Within DFT-LDA, Ag<sub>3</sub>SBr (silver sulfobromide) [Fmm2, No. 42] is found to have a relative energy E<sub>rel</sub> (reference: R3 structure) of 21.00 meV/atom.
NaBiTi<sub>2</sub>O<sub>6</sub> (NBT) [C2/m, No. 12] was studied in DFT (PBE), where its relative energy E<sub>rel</sub> (reference: R3 structure) equals 9.78 meV/atom.
Within DFT (PBE), the Ti-W compound TiW [R-3m, No. 166] (remark: doubtful: it includes the strain energy of another functional's geometry) is found to have a relative energy E<sub>rel</sub> (reference: R3 structure) of 203.3 meV/atom.
the gallium aluminum oxide GaAlO<sub>3</sub> [Pnma, No. 62] was studied in DFT (PBEsol), where its relative energy E<sub>rel</sub> (reference: R3 structure) equals 76.81 meV/atom.
Within DFT (r2SCAN), zinc-blende SiGe [F-43m] (remark: doubtful: it includes the strain energy of another functional's geometry) is found to have a relative energy E<sub>rel</sub> (reference: R3 structure) of -8.63 meV/atom.